Calculated properties

Si_i in beta-silicon nitride (charge -1, spin 1/2, about Cs symmetry, nucleus: N with 3 Si at 1.74 to 1.76 Å, 2.89 Å from the atom with the most spin) was studied in DD-PBE0 on HSE06 geometries, where its isotropic ¹⁴N hyperfine coupling a equals -1.12 MHz, its axial ¹⁴N hyperfine coupling b (A∥ = a + 2b) equals -0.17 MHz, its quadrupole coupling eQVzz/h of ¹⁴N equals -2.74 MHz and its net spin on the atom (in its Voronoi cell) equals -0.003 electrons.